Ca3CoC3N3 (space group P63/m) by r²SCAN shifted to the HSE06 gap → calculated onset above band gap 0.48 eV, onset of direct absorption at 10 per μm 2.34 eV, direct absorption at 589 nm 0.098 per μm, efficiency of an ideal solar cell 0.5 μm thick by direct absorption 14.2 %
Zn8Pd4Ba (space group I4/mmm) by r2SCAN → quadrupole coupling size (Pd) 139 MHz, highest NQR line (Pd) 38.7 MHz
Mo3Zr2Si4 (space group Pnma) by r2SCAN → field gradient Vzz (Zr) -1.54 ×10²¹ V/m², field gradient's asymmetry (Zr) 0.72, quadrupole coupling size (Zr) 6.56 MHz, highest NQR line (Zr) 1.82 MHz
LuCoSi (space group Pnma) by r2SCAN (remark: metallic, and in good metals electrons carry most of the heat) → bulk over shear modulus 1.58, longitudinal sound speed 4.93 km/s, transverse sound speed 2.89 km/s, mean sound speed 3.20 km/s, Debye temperature 381 K, minimum lattice thermal conductivity 0.95 W/(m K)